First-principles data

Within HSE06 hybrid DFT, monoclinic ordered Sn0.75Si0.25S2 (C2, monoclinic) (remark: doubtful: it includes the strain energy of another functional's geometry) is found to have an enthalpy of mixing ΔH_mix from the I-42d end members SnS2 and SiS2 of -4.151 meV atom⁻¹.